PBE0-D3(BJ)/SMD//B3LYP-D4 run on Si–N bond rupture upon H₃PO₄ attack on the silicon nitride model compound Si(OH)₃-NH₂ in aqueous media, 3 further explicit waters, etchant at 1 mol/L, associative path (remark: this method missed its lab check) finished: ΔG(separated reactants → reactant complex) at 25 °C = -14.6 kJ/mol, Gibbs energy of activation Δ‡G for TS1 measured from the isolated reactants (formation of the Si-O bond, 25 °C) = -2.5 kJ/mol, relative Gibbs energy of the intermediate adduct (25 °C, separated reactants taken as zero) = -35.0 kJ/mol, ΔG(isolated reactants → transition state 2) for cleavage of the Si–N bond at 25 °C = -7.8 kJ/mol, G(product complex) − G(separated reactants) at 25 °C = -75.8 kJ/mol
CCSD(T)//PBE0-D3(BJ) run on gas-phase reaction Ge(allyl)Cl3 → GeCl3 + allyl (remark: not checked against measurements; the program warned about an electronic state) finished: bond dissociation enthalpy at 298 K = 274.5 kJ/mol
LAK on r2SCAN geometries run on a-In–Ga–Zn–O with cation ratio In:Ga:Zn = 4:2:3, O atom (neighbours In at 2.01 Å (which has 5 O), In at 2.12 Å (6 O), In at 2.20 Å (5 O); 2.64 Å from the defect) at an O vacancy holding one H (charge -1; as H on metal; the missing O was bonded to 2 In and 1 Ga; nearest metals In at 1.9 Å, In at 2.1 Å, Ga at 2.9 Å, In at 3.1 Å and Ga at 3.2 Å) (remark: such values missed their lab check; a learned potential made the glass; it may ionize in a larger cell; metals trap two of the electrons, and in HSE06 such forms are almost never as stable as charge +1; includes a lasting rearrangement of the glass) finished: ¹⁷O quadrupolar coupling constant C_Q = 5.14 MHz, EFG asymmetry parameter η = 0.52
HISS run on one extra H2O molecule (intact or dissociated into two OH groups) in amorphous In-Ga-Zn-O (In:Ga:Zn = 3:2:1), at a site beside a void where it rests at charge 0 as two hydroxyls, with O bonded to Zn at 2.08 Å, In at 2.13 Å, In at 2.25 Å, and O bonded to In at 2.13 Å, In at 2.46 Å (remark: a learned potential made the glass; not checked against measurements, and a related check on crystals missed; one site in one model) finished: ΔE(molecule → 2 OH) = 0.02 eV
harmonic transition-state theory on optB88-vdW//rev-vdW-DF2 run on BN* dissociation to B* and N* on the Ru(0001) surface (remark: the same calculation in rev-vdW-DF2 missed its lab check on barriers) finished: log10 of the forward rate coefficient in s⁻¹ at 200 °C = 1.7, log10 of the forward rate coefficient in s⁻¹ at 300 °C = 3.7, log10 of the forward rate coefficient in s⁻¹ at 400 °C = 5.0, log10 of the reverse rate coefficient in s⁻¹ per surface site at 300 °C, for unit coverages of the reacting species = 0.8
LAK on r2SCAN geometries run on amorphous InGaZnO4 of low density (4.75 g/cm³), Zn atom (neighbours O at 1.89, 1.95, 1.99 and 2.10 Å; nearest metal In at 2.98 Å; 3.66 Å from the defect) at an O vacancy holding two H (charge +1; as two H on metals; the missing O was bonded to 2 In and 1 Ga; nearest metals Ga at 1.7 Å, In at 2.0 Å, In at 2.4 Å, Ga at 3.3 Å and Zn at 3.9 Å) (remark: a learned potential made the glass; the structure isn't a minimum in HSE06; this form is never the stable one in HSE06) finished: spin-up minus spin-down s-electron count in the atomic PAW sphere = 0.000 electrons, p component of the local spin magnetization in the PAW sphere = 0.002 electrons, spin-up minus spin-down d occupation in the atom's PAW sphere = 0.005 electrons
r2SCAN+rVV10 with HSE06 band edges run on 3R-MoS₂, Cu substituting for Mo, in the growth that favours it most, with chemical potentials relative to the elements of -0.49 eV for Cu and -2.82 eV for Mo (remark: not checked against measurements) finished: formation energy in the +2 charge state with the Fermi level at the valence band maximum = 4.21 eV, formation energy in the +1 charge state with the Fermi level at the valence band maximum = 3.75 eV, formation energy in the 0 charge state with the Fermi level at the valence band maximum = 3.71 eV, formation energy in the -1 charge state with the Fermi level at the valence band maximum = 4.18 eV, formation energy in the -2 charge state with the Fermi level at the valence band maximum = 5.25 eV, E_form (E_F at midgap) = 3.46 eV
PBEsol ΔSCF on r2SCAN+rVV10 geometries run on bare α-Al2O3(0001), O atom (bonded to C, and to Al of the surface) of intact adsorbed acetone, coverage 0.73 per nm² (remark: not checked against measurements; less sure, as electrons probably drifted into a level that the hole pulls down) finished: core-level O 1s binding-energy shift (relative to O bonded to C in gaseous acetone) = 1.01 eV